crystal, space group, system, functional, result
Ba2LaRuO6, R-3, P = 10 GPa, DFT-PBE, magnetic moment 0.30 μB/atom
Pb2ZrNbO6, P4mm, -, DFT-PBEsol, formation energy -2.31 eV/atom